[an optimally tuned hybrid (PBE-based)] cubic AlLiRb2F6 in Fm-3m, cubic: tuned short-range exact-exchange mixing parameter = 45.2 %, ⟨r²⟩ − ⟨r⟩² of the Wannier function used for tuning = 0.89 Å²
[an optimally tuned hybrid (PBE-based)] wurtz-stannite copper zinc silicon sulfide: tuned short-range exact-exchange mixing parameter = 25.6 %, ⟨r²⟩ − ⟨r⟩² of the Wannier function used for tuning = 3.67 Å²
[an optimally tuned hybrid (PBE-based)] Tl2PdI4Cl2 in Pc: tuned short-range exact-exchange mixing parameter = 30.6 %, ⟨r²⟩ − ⟨r⟩² of the Wannier function used for tuning = 2.66 Å²
[an optimally tuned hybrid (PBE-based)] rhombohedral AuLuS2 in R-3m, rhombohedral: tuned short-range exact-exchange mixing parameter = 35.6 %, ⟨r²⟩ − ⟨r⟩² of the Wannier function used for tuning = 1.15 Å²